r2SCAN meta-GGA predicts that BaCu$_{2}$Zn [R$\bar{3}$m, #166] has a shortest Cu–Zn bond length of 2.51 Å and a shortest Ba–Cu bond length of 3.10 Å.